amorphous InGaZnO_x (In/Ga/Zn molar ratio 1/3/6), O atom (bonded to 1 Ga and 2 Zn; 3.55 Å from the defect) at an O vacancy (charge +2; the missing O was bonded to 1 Ga and 2 Zn; nearest metals Ga at 1.8 Å, Zn at 2.6 Å, Zn at 3.0 Å, Zn at 3.3 Å and Zn at 3.5 Å) / LAK on r²SCAN geometries (remark: such values missed their lab check; a learned potential made the glass; includes a lasting rearrangement of the glass) / ¹⁷O quadrupole coupling constant (C_Q): 4.47 MHz
a 5-layer stack of WS2 in AbA BcB AbA BaB CbC stacking, sites lettered from the bottom, anions in capitals / r²SCAN+rVV10 / vertical distance between the adjacent surface atomic planes of layers 1 and 2, counted from the bottom: 3.129 Å / vertical distance between the adjacent surface atomic planes of layers 2 and 3, counted from the bottom: 3.120 Å / vertical distance between the adjacent surface atomic planes of layers 3 and 4, counted from the bottom: 3.128 Å / vertical distance between the adjacent surface atomic planes of layers 4 and 5, counted from the bottom: 3.128 Å